{"compound": "Li₃₂Ta₃₁NbO₆₄", "space_group": "P6̄m2", "method": "r²SCAN", "crystallographic density Dx [g/cm³]": 9.51, "formation energy ΔEcp relative to the most competing phases [meV atom⁻¹]": 0, "E_coh [eV/atom]": 6.38}
{"compound": "CuHg₂InS₄", "space_group": "Pmn2₁", "method": "HSE06 with spin-orbit coupling where it matters, at 300 K", "valence-band DOS effective mass md* from HSE06 [mₑ]": 1.29}
{"compound": "Heusler Co2HfSn", "space_group": "Fm-3m", "method": "r²SCAN", "crystallographic density Dx [g/cm³]": 11.45, "formation energy ΔEcp relative to the most competing phases [meV atom⁻¹]": -59, "E_coh [eV/atom]": 5.16, "Fermi-level density of states [per eV per atom]": 0.18, "measured": "density = 11.56 g/cm³ (AlCu2Mn type, X-ray density)"}
{"compound": "Ca₄₈Ge₇MoO₆₄", "space_group": "Fm3̄m", "method": "r²SCAN", "crystallographic density Dx [g/cm³]": 3.54, "formation energy ΔEcp relative to the most competing phases [meV atom⁻¹]": 66, "E_coh [eV/atom]": 5.58}
{"compound": "La₂Bi", "space_group": "I4/mmm", "method": "r²SCAN", "net magnetization [μB per atom]": 0.34}
{"compound": "CuPt-ordered GaAlAs₂", "method": "r²SCAN", "bulk modulus B0 [GPa]": 75}
{"compound": "Sr₂₃Hf₄SnO₃₂", "space_group": "Cmmm", "method": "r²SCAN", "crystallographic density Dx [g/cm³]": 5.37, "formation energy ΔEcp relative to the most competing phases [meV atom⁻¹]": 54, "E_coh [eV/atom]": 5.78}
{"compound": "CaPb2O2Br2", "space_group": "Pnma", "method": "optB86b-vdW", "calculated smallest valence-to-conduction band separation at the same k-point [eV]": 2.97}
{"compound": "ScCrTeO₆", "space_group": "P3̄1c", "method": "r²SCAN+U", "elastic shear modulus [GPa]": 97, "Young modulus [GPa]": 246}
{"compound": "SbSe₂", "space_group": "C2/m", "method": "DD-r²SCANH with spin-orbit coupling", "calculated bandgap [eV]": 1.16}
{"compound": "Sc₂Co₁₂P₇", "space_group": "P6̄", "method": "r²SCAN", "E_f [eV/atom]": -0.73}
{"compound": "LiCaAlF₆", "space_group": "P3̄1c", "method": "r²SCAN", "elastic shear modulus [GPa]": 39, "Young modulus [GPa]": 100, "measured": "Young's modulus = 96 GPa (trigonal, 300 K)"}
{"compound": "TiGa₁₅Bi₈P₈", "space_group": "C2", "method": "r²SCAN+rVV10", "E_f [eV/atom]": -0.18}
{"compound": "GaAlSb2", "space_group": "R3m", "system": "(11-20) surface", "method": "r²SCAN", "surface energy σ [J/m^2]": 0.61}
{"compound": "LiGeTe₂", "space_group": "P1̄", "method": "r²SCAN+rVV10", "E_f [eV/atom]": -0.48}
{"compound": "La₂Te", "space_group": "I4/mmm", "system": "(1 0 1) face", "method": "r²SCAN+rVV10", "surface energy σ [J/m^2]": 0.93}
{"compound": "Pb₂HgO₂F₂", "space_group": "C2/m", "system": "(0 0 1) face", "method": "r²SCAN+rVV10", "EA (semi-local DFT) [eV]": 2.80, "semilocal ionization energy [eV]": 5.72}
{"compound": "Fe₂VSi", "space_group": "Fm3̄m", "system": "double counting: fixed, kelvin: 600", "method": "r²SCAN+DMFT at 600 K with a fixed double counting, paramagnetic", "DMFT-calculated electronic gap of the paramagnet [eV]": 0.0}
{"compound": "Ag₄TeS₅", "space_group": "P1̄", "method": "r²SCANh", "net magnetization [μB per atom]": 0.00}
{"compound": "GaAl₄Sb₅", "space_group": "Imm2", "system": "(0 1 0) face", "method": "r²SCAN", "remark": "on (010), C next to Al, H to Al and Sb", "activation barrier Ea for CH₄(ads) dissociation calculated with the r2SCAN functional [eV]": 1.53, "energy barrier for dissociating gaseous CH₄ on the surface (r²SCAN) [eV]": 1.447, "r2SCAN dissociative adsorption energy of CH₄ (adjacent fragments) [eV]": 0.54, "r2SCAN saddle-point energy for CH₄ dissociation [eV]": 1.45}
{"compound": "La₂Sc₂O₅", "space_group": "Imma", "system": "(3 0 1) face", "method": "r²SCAN", "surface energy σ [J/m^2]": 1.11}
{"compound": "Ba₇MgTa₁₆O₄₈", "space_group": "Cm", "method": "B3LYP", "high-frequency dielectric constant": 3.49}
{"compound": "Sc₆SeS₅", "space_group": "C2/m", "method": "r²SCAN+rVV10", "E_f [eV/atom]": -2.10}
{"compound": "ZrV₃O₉", "space_group": "Cc", "method": "r²SCAN+U", "crystallographic density Dx [g/cm³]": 3.58, "formation energy ΔEcp relative to the most competing phases [meV atom⁻¹]": 90}
{"compound": "Fe₃₂O₃₅", "space_group": "P1", "method": "r²SCAN+U", "elastic shear modulus [GPa]": 56, "Young modulus [GPa]": 149}
{"compound": "Ag3AsS4", "space_group": "Pmn21", "method": "r²SCAN", "net magnetization [μB per atom]": 0.00}
{"compound": "CaTiAs₂", "space_group": "R3̄m", "system": "(101̄4) face", "method": "r²SCAN", "r²SCAN ΔE_ads(H) [eV]": 0.26, "r²SCAN ΔE_ads(N) [eV]": 0.60, "r2SCAN-calculated ΔΔE_ads(H − N) [eV]": -0.339}
{"compound": "NiPdSi", "space_group": "P-62m", "system": "(11-21) surface", "method": "RPBE", "remark": "on the NiSi side of (11−21), nearest to Ni", "dissociative adsorption barrier of gas-phase H₂ (RPBE) [eV]": 0.05, "RPBE energy barrier for H₂ dissociation from the molecularly adsorbed state [eV]": 0.34, "H₂ dissociation TS energy (RPBE) [eV]": 0.05, "dissociative chemisorption energy of H₂ with fragments on neighbouring sites at the RPBE level [eV]": -0.24}
{"compound": "CdAs₂O₆", "space_group": "P3̄1m", "method": "r²SCAN+rVV10", "me* [mₑ]": 0.29}
{"compound": "Ba7Sr5Mo4N16", "space_group": "P21", "system": "neutral N vacancy", "method": "r²SCAN", "ΔM_tot per vacancy [Bohr magnetons]": 1}
{"compound": "MgRh₃", "space_group": "Imm2", "method": "revTPSS", "crystallographic density Dx [g/cm³]": 9.88, "Fermi-level density of states [per eV per atom]": 0.61}
{"compound": "Au₃F₈", "space_group": "P2₁/c", "system": "scheme: MBD-FI, parts: layers", "method": "HSE06 without dispersion (on r²SCAN+rVV10's structures)", "E_exf (HSE06, no dispersion) [meV Å⁻²]": 0.0}